formula & space group & method & remark & result \\
\hline
Mg$_{2}$Sn$_{3}$S$_{3}$Se$_{2}$ & R$\bar{3}$m & PBEsol & - & stiffness matrix element C44 42.36 GPa; Poisson's ratio (Voigt–Reuss–Hill average) 0.289; longitudinal sound velocity v$_{l}$ (polycrystalline) 4.646 km s⁻¹; polycrystalline shear wave velocity 2.531 km s⁻¹; θ$_{D}$ from elastic constants 297.5 K \\
ruthenium lithium silicide Ru$_{3}$LiSi$_{2}$ & P4/mmm & PET-MAD-S 1.6 (machine-learned potential) & - & stiffness matrix element C44 86.25 GPa; Poisson's ratio (Voigt–Reuss–Hill average) 0.252; longitudinal sound velocity v$_{l}$ (polycrystalline) 5.881 km s⁻¹; polycrystalline shear wave velocity 3.387 km s⁻¹; θ$_{D}$ from elastic constants 484.4 K \\
SrAg$_{2}$Zn$_{2}$ intermetallic & I4/mmm & SevenNet-l3i5 (machine-learned potential) & doubtful: it relaxed to a cell whose proportions differ from the given one's by over 8% & stiffness matrix element C44 19.19 GPa; Poisson's ratio (Voigt–Reuss–Hill average) 0.391; longitudinal sound velocity v$_{l}$ (polycrystalline) 3.308 km s⁻¹; polycrystalline shear wave velocity 1.397 km s⁻¹; θ$_{D}$ from elastic constants 167.5 K \\
CsIrSe2 & P63/mmc & PET-MAD-S 1.6 (machine-learned potential) & - & stiffness matrix element C44 25.51 GPa; Poisson's ratio (Voigt–Reuss–Hill average) 0.284; longitudinal sound velocity v$_{l}$ (polycrystalline) 3.571 km s⁻¹; polycrystalline shear wave velocity 1.960 km s⁻¹; θ$_{D}$ from elastic constants 221.1 K \\
MgGeN$_{2}$ & I$\bar{4}$2d & PET-OMAD-S (machine-learned potential) & - & stiffness matrix element C44 130.1 GPa; frequency of the highest optical mode at Γ in the computed cell 726.4 cm^-1; Poisson's ratio (Voigt–Reuss–Hill average) 0.283; longitudinal sound velocity v$_{l}$ (polycrystalline) 7.585 km s⁻¹; polycrystalline shear wave velocity 4.172 km s⁻¹; θ$_{D}$ from elastic constants 608.4 K \\
rubidium magnesium indium chloride RbMgInCl$_{6}$ & P312 & PET-OMAD-S (machine-learned potential) & - & stiffness matrix element C44 6.23 GPa; Poisson's ratio (Voigt–Reuss–Hill average) 0.317; longitudinal sound velocity v$_{l}$ (polycrystalline) 3.001 km s⁻¹; polycrystalline shear wave velocity 1.554 km s⁻¹; θ$_{D}$ from elastic constants 167.0 K \\
SrCa2NSb & P4/mmm & GAM & - & stiffness matrix element C44 38.40 GPa; Poisson's ratio (Voigt–Reuss–Hill average) 0.165; longitudinal sound velocity v$_{l}$ (polycrystalline) 5.023 km s⁻¹; polycrystalline shear wave velocity 3.181 km s⁻¹; θ$_{D}$ from elastic constants 352.3 K \\
titanium gallium nitride Ti$_{3}$GaN$_{2}$ & P6$_{3}$/mmc & SevenNet-l3i5 (machine-learned potential) & - & stiffness matrix element C44 91.93 GPa; Poisson's ratio (Voigt–Reuss–Hill average) 0.303; longitudinal sound velocity v$_{l}$ (polycrystalline) 7.849 km s⁻¹; polycrystalline shear wave velocity 4.171 km s⁻¹; θ$_{D}$ from elastic constants 607.9 K \\